crystal; symmetry; case; functional; net spin on the atom (in its Voronoi cell) [electrons]; net s spin on the atom (in its PAW sphere) [electrons]; net p spin on the atom (in its PAW sphere) [electrons]; net d spin on the atom (in its PAW sphere) [electrons]
diamond cubic Si; Fd-3m, cubic; vacancy–fluorine defect pair (V_Si–F_i), charge 0, spin 1/2, about Cs symmetry, nucleus: Si with 4 Si at 2.35 to 2.36 Å, 3.72 Å from the atom with the most spin; DFT-HSE06; 0.040; 0.004; 0.012; 0.002